DFT results

V2CN (P4/mmm) was studied in DFT (r2SCAN), where its volume equals 8.8 Å³ per atom.